{"compound": "Nb(110) bearing 0.8 terrace F per nm²", "system": "etch step *Nb + *F → NbF(g) (the Nb is an adatom, and takes F from the terrace), 1.23 nm² cell", "method": "r²SCAN+rVV10", "zero-point correction to the activation barrier [eV]": -0.02}
{"compound": "F added to a threefold-coordinated Si atom (bonded to three C) near the interface of SiO₂ with the polar surfaces of 4H-SiC (model 2)", "system": "0.8 Å into the 4H-SiC from interface 1, the Si face, (0001), of 4H-SiC against SiO2", "method": "HSE06", "remark": "one site in one model", "net spin moment (charge state 0) [μB]": 0.00, "length of the F atom's shortest bond, to Si (charge state 0) [Å]": 1.59, "intrinsic atomic orbital (IAO) charge of the F atom (charge state 0) [e]": -0.52}